{"formula": "W2GeSi", "sg": "P-6m2", "xc": "r2SCAN meta-GGA", "calculated bandgap energy [eV]": 0.00}